DFT results

Compound	Symmetry	System	Theory	Remark	Result
TaNbCSn	P-3m1	-	r2SCAN+SOC	-	density of states within about 0.2 eV of the Fermi level 0.392 states/eV per atom
WCu2Ni	P4/mmm, No. 123	-	LDA	-	density of states within about 0.2 eV of the Fermi level 1.331 states/eV per atom; mean Fermi velocity 2.515 10⁵ m/s
ZrS (zirconium monosulfide)	P4/nmm, No. 129	-	PBEsol	-	density of states within about 0.2 eV of the Fermi level 0.663 states/eV per atom
MgLa3O	Pm-3m, No. 221	-	SCAN	doubtful	density of states within about 0.2 eV of the Fermi level 0.645 states/eV per atom
Ni2AgGe	P4/mmm, No. 123	-	r2SCAN+rVV10	-	density of states within about 0.2 eV of the Fermi level 0.676 states/eV per atom; mean Fermi velocity 3.349 10⁵ m/s
BaFeO3	Pm-3m, No. 221	(001) plane strained biaxially by -0.75%	LDA+U	-	density of states within about 0.2 eV of the Fermi level 0.173 states/eV per atom; spin polarisation near the Fermi level 65.16 %; largest spin moment on one atom 3.621 μB; energy relative to the unstrained cell 1.348 meV/atom; mean in-plane stress, positive in tension -2.227 GPa
TaMn	Pm-3m	-	vdW-DF	-	density of states within about 0.2 eV of the Fermi level 0.270 states/eV per atom; mean Fermi velocity 6.327 10⁵ m/s
ScMn2Si2	I4/mmm, No. 139	-	PBEsol	-	density of states within about 0.2 eV of the Fermi level 0.578 states/eV per atom; spin polarisation near the Fermi level 11.81 %; largest spin moment on one atom 1.685 μB
Heusler MgNi2In	-	-	LDA	-	density of states within about 0.2 eV of the Fermi level 0.549 states/eV per atom; mean Fermi velocity 6.145 10⁵ m/s; Drude plasma energy (mean over directions) 6.861 eV; resistivity times mean free path, ρλ (mean over directions) 7.313 10⁻¹⁶ Ω m²
Ba2IrZnO6	Fm-3m	+2% biaxial strain in the (001) plane, other dimensions held	vdW-DF-cx	not the ground state	density of states within about 0.2 eV of the Fermi level 0.400 states/eV per atom; spin polarisation near the Fermi level 33.27 %; largest spin moment on one atom 1.266 μB
gamma''-NbNi3	-	under uniaxial strain of +1% in the [110] direction	r2SCAN	-	density of states within about 0.2 eV of the Fermi level 0.400 states/eV per atom; mean Fermi velocity 4.190 10⁵ m/s; energy relative to the unstrained cell 0.996 meV/atom; uniaxial stress, positive in tension 2.608 GPa
ScTi2InC	P4/mmm, No. 123	-	r2SCAN+SOC	-	density of states within about 0.2 eV of the Fermi level 0.627 states/eV per atom